Calculations on interstitial Hf in cotunnite HfO2 (Pnma) (in the growth that favours it most) with r2SCAN with HSE06 band edges (remark: further charges may be stable) yield a defect formation energy at mid-gap of 5.74 eV.
Calculations on the (100) face of MnFeCo6 (Amm2, #38) (top layer FeCo3, then MnCo3 and, on the other side, top layer MnCo3, then FeCo3) with r2SCAN yield a mean E_surf of 2.44 J m⁻² and an azimuthally averaged mean surface stress (tensile > 0) of 2.0 N/m.
Calculations on the (100) surface of Y5Cu3 (P4/mmm) (ending in half a plane of Y2Cu2 over Y3Cu) with r2SCAN yield a work function Φ of 3.46 eV.
Calculations on diffusion of interstitial Al in SiC (4H, q=+3) with r2SCAN (remark: this method missed its lab check) yield an E_mig (within the (0 0 1) plane) of 2.42 eV.
Calculations on a pair made of a H interstitial defect and substitutional Al on the Ti site (H_i–Al_Ti) in rutile TiO2 (P42/mnm, #136) with HSE06 (remark: sensitive to the host's soft mode) yield an E_bind for Al_Ti⁰ + H_i⁺ ⇌ (Al_Ti–H_i)⁺ (positive = bound) of 0.08 eV, an E_bind for Al_Ti⁻ + H_i⁺ ⇌ (Al_Ti–H_i)⁰ (positive = bound) of 0.12 eV and an E_bind for Al_Ti⁻ + H_i⁰ ⇌ (Al_Ti–H_i)⁻ (positive = bound) of 0.13 eV.
With r2SCAN with HSE06 band edges, we obtain for substitutional F on the O site (F_O) in Sb2(SO4)3 (P21/c, #14) (crystallographic site 4e at (0.09, 0.55, 0.24), synthesis conditions most favoring the defect) a formation energy in the +1 charge state with the Fermi level at the valence band maximum of -1.82 eV and a formation energy in the -1 charge state with the Fermi level at the valence band maximum of 3.51 eV.
With r2SCAN with HSE06 band edges, we obtain for In on Sn's site in Al4SnO7 (Pmn21) a full width at half maximum of the emission band at 300 K for hole capture at charge -1 of 0.66 eV.
With r2SCAN+rVV10, we obtain for the (100) surface of CuC2S2O6F6 (P-1) (ending in CS over OF) a direction-averaged surface stress (tensile positive) of 0.3 N/m.
Calculations on the (110) face of L12 TaCo3 (Pm-3m, #221) (top layer 2 Co, then TaCo and, on the other side, top layer TaCo, then 2 Co) with r2SCAN yield a mean E_surf of 2.89 J m⁻² and an azimuthally averaged mean surface stress (tensile > 0) of 1.3 N/m.
With HSE06, we obtain for the (10-1) surface of YRuO4 (P21/c) (ending in 2 O over O, from the bulk band edges) an E_vac − E_CBM of 5.90 eV.
With r2SCAN with HSE06 band edges, we obtain for Nb on Ti's site in Ga4TiO8 (C2/m) (remark: further charges may be stable) an E(+/0) - E_VBM of 3.39 eV and an E_CBM - E(+/0) of 0.87 eV.
With CCSD(T) embedded in RPA+, we obtain for diffusion of interstitial Al in Si3N4 (β-phase, q=+3) (remark: this method missed its lab check) a migration energy along the [0 0 1] direction of 0.24 eV.